| Compound | Symmetry | System | Theory | Remark | Result |
|---|---|---|---|---|---|
| wurtzite GaN | P63mc | Ca on Ga's site next to a vacancy of Ga, net spin 2 μB at charge +2 and 1 μB at charge +1 | HISS | the same atoms are lower as another defect; this method missed its lab check | transition level above valence band (+2/+1) 0.89 eV; transition level below conduction band (+2/+1) 3.16 eV |
| substitutional Fe on the W site next to Se vacancy in freestanding 2H-WSe₂ monolayer | - | - | DFT-HSE06 | a charge is only barely stable; such values missed their lab check | transition level above valence band (+1/0) 0.10 eV; transition level below conduction band (+1/0) 1.97 eV; transition level relative to the vacuum level (+1/0) -5.37 eV |
| zinc oxide | - | substitutional B on the O site | DD-RSH-CAM | an unsure finite-size correction; the host's gap may be too wide | transition level above valence band (+5/+3) 1.70 eV; transition level below conduction band (+5/+3) 2.24 eV |
| alpha-quartz SiO2 | P3221 | Al on Si's site next to interstitial H, net spin 1 μB at charge +1 and 0 μB at charge 0 | DD-r2SCAN | - | transition level above valence band (+1/0) 1.83 eV; transition level below conduction band (+1/0) 8.76 eV |